RbTaBr$_{3}$ (P6$_{3}$/mmc) by DFT-PBEsol (remark: doubtful: a missing or small moment may come from starting with too little spin, or none) => density of states within about 0.2 eV of the Fermi energy 0.081 states/eV per atom
In2CuO4 (I4/mmm) by DFT-PBEsol => density of states within about 0.2 eV of the Fermi energy 0.105 states/eV per atom